Experimentally, As2S3 (amorphous, glass) at ambient pressure has a refractive index of 2.3815 (at 10000 nm).
Task: estimate the r2SCAN meta-GGA result for anorpiment (arsenious sulfide) [P-1] (at a pressure of 2 GPa).
Answer: onset of strong absorption (10 per μm) 2.636 eV, reflectance at 589 nm 28.40 %, refractive index at 589 nm 3.281, extinction coefficient at 589 nm 0.026, refractive index at 193 nm 1.925 and extinction coefficient at 193 nm 2.088

Q: What does r2SCAN meta-GGA give for MgTaRuPt [F-43m] (remark: doubtful: the cell is unstable against strain in DFT)?
A: The elastic constant C11 is 150.4 GPa, the elastic constant C12 is 240.5 GPa and the elastic constant C44 is 98.42 GPa.

Q: What does GGA-PBEsol give for NiIrGe2 [P21/c] ((001) biaxial strain, ε = -0.75%)?
A: The volume is 14.2 Å³/atom.

Task: estimate the GGA-PBEsol result for Nb3Mo2Ru [Cmmm] ((001) biaxial strain, ε = +0.75%).
Answer: density of states within about 0.4 eV of the Fermi level 0.590 states/eV per atom, energy relative to the unstrained cell 2.347 meV/atom and mean in-plane stress, positive in tension 3.450 GPa